DFT results

According to r2SCAN, CoYGe (space group P4/nmm) (spin-restricted) has a mass per unit volume of 6.78 g/cm3, a cohesive energy E_c of 4.85 eV/atom and a density of states at the Fermi level of 0.712 per eV per atom.

At the r2SCAN level, NiHf₂As (space group P2₁/m) shows a mass per unit volume of 11.95 g/cm3, an E_hull (compound itself excluded from the hull) of -34 meV/atom, a cohesive energy E_c of 5.92 eV/atom and a density of states at the Fermi level of 0.54 per eV per atom.

According to r2SCAN, Al₂InN₃ (space group P6₃mc) (spin-restricted) has a mass per unit volume of 4.84 g/cm3 and a cohesive energy E_c of 5.00 eV/atom.

According to r2SCAN, Cr₂V₃ (space group I4/mmm) has a mass per unit volume of 6.75 g/cm3, an E_hull (compound itself excluded from the hull) of 19 meV/atom, a cohesive energy E_c of 4.18 eV/atom and a density of states at the Fermi level of 0.96 per eV per atom.

According to r2SCAN+D4, SbSe (space group Cmce) has a mass per unit volume of 5.94 g/cm3 and an E_hull (compound itself excluded from the hull) of 8 meV/atom.

According to PBEsol, Zr3NbC4 (space group C2/m) has a mass per unit volume of 7.03 g/cm3, an E_hull (compound itself excluded from the hull) of -1 meV/atom and a density of states at the Fermi level of 0.24 per eV per atom.

At the r2SCAN+U level, VMn₇Li₁₆Te₈O₄₈ (space group R3) shows a mass per unit volume of 5.14 g/cm3 and an E_hull (compound itself excluded from the hull) of 70 meV/atom.

At the r2SCAN+rVV10 level, ordered Sn₀.₇₅Ge₀.₂₅Te (space group R3m) shows a mass per unit volume of 6.25 g/cm3, an E_hull (compound itself excluded from the hull) of 19 meV/atom and a cohesive energy E_c of 3.27 eV/atom.

According to r2SCAN+U, MnTeO₃ (space group Pnma) has a mass per unit volume of 5.83 g/cm3 and an E_hull (compound itself excluded from the hull) of 38 meV/atom.

According to r2SCAN, NiSc₃₂Sb₃₁ (space group Im-3m) has a mass per unit volume of 5.82 g/cm3, an E_hull (compound itself excluded from the hull) of 448 meV/atom, a cohesive energy E_c of 3.98 eV/atom and a density of states at the Fermi level of 1.04 per eV per atom.

According to r2SCAN+rVV10, Sc₂CaO₄ (space group Fd-3m) has a mass per unit volume of 3.49 g/cm3, an E_hull (compound itself excluded from the hull) of 40 meV/atom and a cohesive energy E_c of 6.86 eV/atom. As measured, Sc2CaO4 (Pnma) has a density of 3.89 g/cm³.

According to r2SCAN, NaBiCl4 (space group P2/c) has a mass per unit volume of 3.63 g/cm3, an E_hull (compound itself excluded from the hull) of -8 meV/atom and a cohesive energy E_c of 2.90 eV/atom.

At the r2SCAN+D4 level, Sb₃AsTe₆ (space group Cm) shows a mass per unit volume of 6.26 g/cm3 and an E_hull (compound itself excluded from the hull) of 12 meV/atom.

At the r2SCAN level, LaBa₂O₃ (space group Immm) shows a mass per unit volume of 6.53 g/cm3, an E_hull (compound itself excluded from the hull) of 60 meV/atom, a cohesive energy E_c of 5.62 eV/atom and a density of states at the Fermi level of 0.27 per eV per atom.

At the r2SCAN+rVV10 level, MgTb₂ (space group I4/mmm) shows a mass per unit volume of 6.57 g/cm3, an E_hull (compound itself excluded from the hull) of 8 meV/atom and a density of states at the Fermi level of 0.93 per eV per atom.

At the r2SCANh level, ordered Hf₀.₁₂₅Ti₀.₈₇₅O₂ (space group Immm) shows a mass per unit volume of 5.03 g/cm3 and an E_hull (compound itself excluded from the hull) of 30 meV/atom.

According to r2SCAN+rVV10, AuReTa₆ (space group Pm-3) has a mass per unit volume of 17.68 g/cm3, an E_hull (compound itself excluded from the hull) of 25 meV/atom, a cohesive energy E_c of 7.92 eV/atom and a density of states at the Fermi level of 0.62 per eV per atom.

According to r2SCAN+U+rVV10, MnGdO₃ (space group Pnma) has a mass per unit volume of 7.49 g/cm3 and an E_hull (compound itself excluded from the hull) of -56 meV/atom.

According to r2SCAN, HfCuSiAs (space group P4/nmm) has a mass per unit volume of 9.03 g/cm3, an E_hull (compound itself excluded from the hull) of 12 meV/atom, a cohesive energy E_c of 5.04 eV/atom and a density of states at the Fermi level of 0.15 per eV per atom.

According to r2SCAN+rVV10, MoAg₂Br₆ (space group R-3) has a mass per unit volume of 5.41 g/cm3, an E_hull (compound itself excluded from the hull) of 2 meV/atom and a cohesive energy E_c of 2.90 eV/atom.

At the r2SCAN level, ZrSc₃N₃ (space group I-43m) shows a mass per unit volume of 4.77 g/cm3, an E_hull (compound itself excluded from the hull) of 50 meV/atom, a cohesive energy E_c of 6.41 eV/atom and a density of states at the Fermi level of 0.35 per eV per atom.

According to r2SCAN, Mg2Pt5Ge (space group Pbam) has a mass per unit volume of 15.15 g/cm3, an E_hull (compound itself excluded from the hull) of -77 meV/atom, a cohesive energy E_c of 5.20 eV/atom and a density of states at the Fermi level of 0.12 per eV per atom.

According to r2SCAN+rVV10, Ni₄LuB (space group P6/mmm) has a mass per unit volume of 9.95 g/cm3, an E_hull (compound itself excluded from the hull) of -20 meV/atom, a cohesive energy E_c of 5.58 eV/atom and a density of states at the Fermi level of 0.38 per eV per atom.

At the r2SCAN level, Bi₅Ba₈S (space group I-4) shows a mass per unit volume of 6.16 g/cm3, an E_hull (compound itself excluded from the hull) of 36 meV/atom, a cohesive energy E_c of 3.51 eV/atom and a density of states at the Fermi level of 0.63 per eV per atom.

According to r2SCAN+rVV10, CdMgGe₂P₄ (space group I-4) has a mass per unit volume of 3.82 g/cm3, an E_hull (compound itself excluded from the hull) of 4 meV/atom and a cohesive energy E_c of 3.46 eV/atom.

According to r2SCAN, Cs₈Mg₃Cd(SeO₄)₈·24H₂O (space group P-1) has a mass per unit volume of 3.03 g/cm3, an E_hull (compound itself excluded from the hull) of -2 meV/atom and a cohesive energy E_c of 3.70 eV/atom.

At the r2SCAN level, RbC₄O₃N₂H₄Cl (space group P2₁/c) shows a mass per unit volume of 2.13 g/cm3, an E_hull (compound itself excluded from the hull) of 83 meV/atom and a cohesive energy E_c of 4.80 eV/atom.

At the r2SCAN+U level, FeSeO₃F (space group P2₁/c) shows a mass per unit volume of 4.32 g/cm3 and an E_hull (compound itself excluded from the hull) of -19 meV/atom.

According to r2SCAN+rVV10, Cu2SiTe3 (space group Cc) has a mass per unit volume of 5.82 g/cm3, an E_hull (compound itself excluded from the hull) of 21 meV/atom and a cohesive energy E_c of 3.52 eV/atom. As measured, Cu2SiTe3 (cubic) has a density of 5.47 g/cm³ (possibly tetragonal).

At the r2SCAN+rVV10 level, Sc₈Te₃ (space group C2/m) shows a mass per unit volume of 4.71 g/cm3, an E_hull (compound itself excluded from the hull) of -4 meV/atom, a cohesive energy E_c of 4.53 eV/atom and a density of states at the Fermi level of 0.69 per eV per atom.

At the r2SCAN level, NbZrY₅O₁₂ (space group P1) shows a mass per unit volume of 5.42 g/cm3, an E_hull (compound itself excluded from the hull) of -7 meV/atom and a cohesive energy E_c of 7.26 eV/atom.

According to r2SCAN+rVV10, CaPtIn (space group Pnma) has a mass per unit volume of 8.78 g/cm3, an E_hull (compound itself excluded from the hull) of -29 meV/atom, a cohesive energy E_c of 4.58 eV/atom and a density of states at the Fermi level of 0.42 per eV per atom.